Compound & Space group & System & Functional & Remark & Result \\
\hline
hexagonal TaSi$_2$ & #180 & Ni diffusing by the vacancy mechanism, on the Si sublattice, in a pair with one Si vacancy & PBEsol on r2SCAN geometries & not checked against measurements & solute–vacancy binding energy (positive = attractive) -0.14 eV \\
gas-phase dissociation AlEtCl2 → AlCl2 + C2H5 & - & - & CCSD(T)//ωB97X-D3(BJ) & not checked against measurements & 0 K bond dissociation energy 3.36 eV \\
[Ru(C$_2$H$_3$N$_3$)(H$_2$O)$_5$]³⁺(aq) & - & octahedral, doublet, ligand bound by 1 ring N, protonated at ring N; ligand, in any protonation state: 1,2,4-triazole & B3LYP-D4/C-PCM with 12 explicit outer waters & - & ⟨r(Ru–N_ring)⟩ 2.009 angstrom; average Ru–OH₂ bond length 2.066 angstrom; number of H-bonds donated to outer-shell waters 10; number of H-bonds accepted from outer-shell waters 1 \\
beta-Si3N4 & P63/m & O on N's site next to a vacancy of N, charge -1, spin 1/2, on the N site with 3 Si at a mean 1.73 Å and the N site with 3 Si at a mean 1.74 Å, about Cs symmetry, nucleus: Si with 4 N at 1.72 to 1.75 Å, 3.14 Å from the atom with the most spin, mean of 2 alike & DD-PBE0 on HSE06 geometries & the isotropic part lacks core polarization & ²⁹Si isotropic hyperfine coupling constant -12.7 MHz; ²⁹Si anisotropic HFCC A$_{aniso}$ (A∥ = A$_{iso}$ + 2A_aniso) -0.96 MHz \\